Simulation summary

According to r2SCAN with spin–orbit coupling, electron carriers in La₃Si₆N₁₁ (space group P4bm) has a Seebeck coefficient at 300 K (doping 1e+18 per cm³) of -703 μV/K, a Seebeck coefficient at 300 K (doping 1e+19 per cm³) of -505 μV/K, a Seebeck coefficient at 300 K (doping 1e+20 per cm³) of -310 μV/K and a Seebeck coefficient at 300 K (doping 1e+21 per cm³) of -128 μV/K.
According to HSE06 with spin–orbit coupling, electron carriers in TlBa₂SbO₆ (space group Fm3̄m) has a Seebeck coefficient at 300 K (doping 1e+18 per cm³) of -253 μV/K, a Seebeck coefficient at 300 K (doping 1e+19 per cm³) of -93 μV/K and a Seebeck coefficient at 300 K (doping 1e+20 per cm³) of -24 μV/K.
At the r2SCAN with spin–orbit coupling level, electron carriers in ordered CuAlTe₀.₅Se₁.₅ (space group C2) shows a Seebeck coefficient at 300 K (doping 1e+18 per cm³) of -267 μV/K, a Seebeck coefficient at 300 K (doping 1e+19 per cm³) of -103 μV/K and a Seebeck coefficient at 300 K (doping 1e+20 per cm³) of -29 μV/K.
At the HSE06 with spin–orbit coupling level, p-type carriers in In₂Te₂S (space group I4₁md) shows a Seebeck coefficient at 300 K (doping 1e+18 per cm³) of 454 μV/K, a Seebeck coefficient at 300 K (doping 1e+19 per cm³) of 270 μV/K, a Seebeck coefficient at 300 K (doping 1e+20 per cm³) of 143 μV/K and a Seebeck coefficient at 300 K (doping 1e+21 per cm³) of 63 μV/K.